DFT results

Tb₆OsI₁₀ (space group P1̄) (at 300 K) was studied in r²SCAN+rVV10, where its a-axis phonon thermal conductivity κph equals 0.88 W m⁻¹ K⁻¹, its lattice contribution to the b-axis thermal conductivity equals 0.70 W m⁻¹ K⁻¹ and its lattice part of the thermal conductivity along c equals 0.68 W m⁻¹ K⁻¹.
Electrons in the conduction band of SrMgGe (space group Pnma) was studied in HSE06+SOC, where its largest ratio of power factor to scattering time at room temperature equals 15 ×10¹⁰ W/(m K² s), its largest ratio of power factor to scattering time at 600 K equals 46 ×10¹⁰ W/(m K² s) and its largest ratio of power factor to scattering time at 900 K equals 76 ×10¹⁰ W/(m K² s).
Ba₂LaTaO₆ (space group P2₁/c) was studied in r²SCAN, where its E_above_hull equals 0.0 meV atom⁻¹, its E_coh per atom equals 6.68 eV atom⁻¹, its density equals 7.08 g/cm3 and its formation energy per atom including spin-orbit coupling equals -3.375 eV atom⁻¹.
Electrons in the conduction band of Nowotny–Juza lithium zinc arsenide was studied in r²SCAN+SOC, where its thermoelectric power at 600 K and a carrier density of 1e+18 cm⁻³ equals -339 μV K⁻¹, its thermoelectric power at 600 K and a carrier density of 1e+19 cm⁻³ equals -197 μV K⁻¹ and its thermoelectric power at 600 K and a carrier density of 1e+20 cm⁻³ equals -132 μV K⁻¹.
Holes in Bi₂MgTe₄ (space group R3̄m) was studied in HSE06+SOC, where its thermoelectric power at 900 K and a carrier density of 1e+18 cm⁻³ equals -52 μV K⁻¹, its thermoelectric power at 900 K and a carrier density of 1e+19 cm⁻³ equals 155 μV K⁻¹, its thermoelectric power at 900 K and a carrier density of 1e+20 cm⁻³ equals 244 μV K⁻¹ and its thermoelectric power at 900 K and a carrier density of 1e+21 cm⁻³ equals 137 μV K⁻¹.
AgMg₂GaTe₄ (space group I4̄2m) was studied in r²SCAN+SOC, where its undoped a-axis Seebeck coefficient at 900 K equals -426 μV K⁻¹ and its c-axis Seebeck coefficient αc (undoped, T = 900 K) equals -256 μV K⁻¹.
Within r²SCAN+rVV10, Al₃AsTe₃ (space group Cm) (at 300 K) is found to have an a-axis phonon thermal conductivity κph of 5.5 W m⁻¹ K⁻¹, a lattice contribution to the b-axis thermal conductivity of 12 W m⁻¹ K⁻¹ and a lattice part of the thermal conductivity along c of 5.9 W m⁻¹ K⁻¹.
Within r²SCAN+SOC, tantalum nickel selenide (space group Cmcm) (remark: The undoped crystal's own electrons and holes change the coefficient by 10 μV/K or more up to 10²⁰ per cm³ at 300 K, up to 10²¹ at 600 K and up to 10²¹ at 900 K, and the second set's often at heavier doping and lower temperature too. Those values, of which some even have their sign reversed, hang on the overlap, and on giving electrons and holes the same relaxation time. r2SCAN can close a real gap. HSE06 gives these bands no gap) is found to have a ratio of electrical conductivity to relaxation time at room temperature without doping of 19 ×10¹⁸ per Ω m s, a ratio of electrical conductivity to relaxation time at 600 K without doping of 27 ×10¹⁸ per Ω m s and a ratio of electrical conductivity to relaxation time at 900 K without doping of 34 ×10¹⁸ per Ω m s.
C49 zirconium disilicide was studied in r²SCAN (remark: without LO-TO splitting), where its highest Γ-point phonon frequency equals 452 cm⁻¹.
KLaSiSe₄ (space group P2₁) was studied in r²SCAN+rVV10 and r²SCAN, where its single-crystal elastic constant C44 equals 10.8 GPa, its single-crystal elastic constant C55 equals 13.8 GPa, its single-crystal elastic constant C66 equals 12.9 GPa, its single-crystal elastic constant C15 equals -9.4 GPa, its single-crystal elastic constant C25 equals 1.0 GPa and its single-crystal elastic constant C35 equals 1.8 GPa.
Within HSE06+SOC, holes in rock-salt rubidium hydride is found to have a thermoelectric power at 600 K and a carrier density of 1e+18 cm⁻³ of 730 μV K⁻¹, a thermoelectric power at 600 K and a carrier density of 1e+19 cm⁻³ of 532 μV K⁻¹, a thermoelectric power at 600 K and a carrier density of 1e+20 cm⁻³ of 336 μV K⁻¹ and a thermoelectric power at 600 K and a carrier density of 1e+21 cm⁻³ of 158 μV K⁻¹.
Within HSE06+SOC, electrons in Zr3Pd4Bi2Sb2 (space group I-42m) is found to have a thermoelectric power at 900 K and a carrier density of 1e+18 cm⁻³ of -292 μV K⁻¹, a thermoelectric power at 900 K and a carrier density of 1e+19 cm⁻³ of -475 μV K⁻¹, a thermoelectric power at 900 K and a carrier density of 1e+20 cm⁻³ of -301 μV K⁻¹ and a thermoelectric power at 900 K and a carrier density of 1e+21 cm⁻³ of -132 μV K⁻¹.
Within r²SCAN and r²SCAN+rVV10, Zn₂TeSe (space group P4̄m2) (remark: signs depend on the cell's orientation) is found to have a linear EO (Pockels) coefficient r51 of -2.79 pm/V and a linear EO (Pockels) coefficient r13 of -2.74 pm/V.
Within r²SCAN, Sr₃CuIrO₆ (space group C2/c) is found to have an average vibrational frequency of the strontium atoms of 144 cm⁻¹, an average vibrational frequency of the copper atoms of 201 cm⁻¹, an average vibrational frequency of the iridium atoms of 190 cm⁻¹ and an average vibrational frequency of the oxygen atoms of 392 cm⁻¹.
CuMn₂(PO₄)₂ (space group P1̄) (at 600 K) was studied in r²SCAN+U, where its a-axis lattice thermal conductivity of a single 100 nm grain equals 3.1 W m⁻¹ K⁻¹, its κL ∥ b (within one 100 nm grain) equals 2.8 W m⁻¹ K⁻¹ and its lattice contribution to the thermal conductivity along c within one grain of size 100 nm equals 2.6 W m⁻¹ K⁻¹.
Within r²SCAN, LaAu₃Sc₄O₁₂ (space group Im3̄) (at 300 K) is found to have a frequency at 50% cumulative lattice thermal conductivity for 100 nm grains of 86 cm⁻¹ and a frequency at 90% cumulative lattice thermal conductivity for 100 nm grains of 250 cm⁻¹.